a (1 1 0)-oriented Ta₄Nb₄Mo surface (space group I4/mmm) (t_film = 13.8 Å) was studied in HSE06, where its calculated bandgap equals 0.00 eV.